Simulation summary

- Si (elemental silicon), substitutional Ti (TiSi), charge -1, spin 1/2, about D2d symmetry, nucleus: Si with 4 Si at 2.34 to 2.36 Å, 5.98 Å from the atom with the most spin, mean of 8 alike: r2SCAN on HSE06 geometries (remark: sensitive to the k-mesh) site spin magnetisation (Voronoi-cell integration) 0.004 electrons
- monoclinic hafnium(IV) oxide in P21/c, monoclinic, Ta at an interstitial site (Ta(i)), charge +2, spin 1/2, about C1 symmetry, nucleus: Ta with 7 O at 2.07 to 2.39 Å and 2 Hf at 2.54 to 2.76 Å, part of the defect and with the most spin: r2SCAN on HSE06 geometries site spin magnetisation (Voronoi-cell integration) 0.489 electrons